According to DFT (r2SCAN), perovskite lanthanum yttriate has an elastic constant C44 of 65.8 GPa, an elastic constant C55 of 63.4 GPa and an elastic constant C66 of 73.3 GPa. At the r2SCAN+U level, CsBaNpBr6 in P-31c shows a n(Cs 5p) per atom summed over filled states of 6.0, an occupied Cs 5p band center relative to the valence band maximum of -7.76 eV, a n(Ba 5p) per atom summed over filled states of 6.0, an occupied Ba 5p band center relative to the valence band maximum of -12.38 eV, a n(Np 6d) per atom summed over filled states of 1.7 and a n(Np 5f) per atom summed over filled states of 4.2. According to DFT (r2SCAN), the praseodymium ruthenium arsenide PrRu₄As₁₂ in Im3̄ has a lightness (L*) of 74, an a* coordinate in CIELAB color space of 0.00, a b* value of -1 and a CIELAB chroma of 1. At the r2SCAN+rVV10 level, monoclinic NbTe2 in C2/m (remark: metallic, and in good metals electrons carry most of the heat) shows an electron thermal conductivity at 300 K via the Wiedemann–Franz relation (PBEsol including spin–orbit interaction) of 7.5 W/m-K, a Pugh's ratio B/G of 1.58, a P-wave velocity VP of 3.24 km/s, a shear wave velocity of 1.90 km/s, an average speed of sound of 2.11 km/s, a θ_Debye of 210 K and a minimum lattice thermal conductivity of 0.44 W/m-K. At the r2SCAN+rVV10 level, the sodium strontium europium antimonide Na₃SrEu₂Sb₃ in Amm2 shows an average QTAIM atomic volume of Na of 10.2 Å3, an average QTAIM atomic volume of Sr of 22.7 Å3, an average QTAIM atomic volume of Eu of 25.4 Å3 and an average QTAIM atomic volume of Sb of 57.0 Å3. According to r2SCAN+rVV10, the strontium tin sulfide Sr₂SnS₄ in Pnma has a hole effective mass along [010] of 1.4 m₀, a hole effective mass along a of 3.0 m₀ and a hole effective mass along the c axis of 4.6 m₀. At the DFT (r2SCAN) level, the indium tungsten selenide InW₄Se₈ in F4̄3m shows a ΔE_hull of 100 meV atom⁻¹, an E_coh per atom of 4.69 eV per atom, a density ρ of 8.83 g/cm3 and a heat of formation with spin-orbit effects included of -0.484 eV per atom. At the DFT (r2SCAN) level, the magnesium copper germanide MgCu₂Ge in Cmcm shows an unscreened intraband plasma energy of 5.73 eV, an unscreened plasma energy (minimum over polarisation directions) of 5.32 eV, a lowest plasmon energy of 15.52 eV, a plasmonic figure of merit −ε′/ε″ at 633 nm of 0.38, a solar energy absorption of an opaque layer of 35 % and a visible light transmission (VLT) through a 10 nm film of 26 %. According to DFT (r2SCAN), the Ba-Sr-Ga-Sn compound BaSr₂Ga₂Sn₂ in Immm has an unscreened intraband plasma energy of 2.31 eV, an unscreened plasma energy (minimum over polarisation directions) of 1.03 eV, a lowest plasmon energy of 0.62 eV, an onset of interband transitions of 0.66 eV, an optical transparency window width ΔE above the plasmon of 0.04 eV and a solar energy absorption of an opaque layer of 57 %. At the DFT (r2SCAN) level, ordered Zr₀.₅Ti₁.₅Rh in P4mm shows an ε2^inter(0.5 eV) of 63, an ε2^inter(0.75 eV) of 63, an ε2^inter(1 eV) of 42, an ε2^inter(1.25 eV) of 36, an ε2^inter(1.5 eV) of 32 and an ε2^inter(2 eV) of 33. According to r2SCAN+rVV10, LuCmTe₃ in Cmcm has a calculated min. direct gap of 0.28 eV. According to DFT (r2SCAN), the Zr-Ru-In compound Zr₅Ru₄In in P4/mmm has a D(EF) of 0.31 per eV per atom.